We ran MACE-MPA-0 (machine-learned potential) on In4AlAs3Sb2 in No. 160 ((0001) biaxial strain, ε = +1.5%) and found that its E(ε) − E(0) is 3.930 meV atom⁻¹ and its average of the two in-plane principal stresses (tension taken as positive) is 1.345 GPa.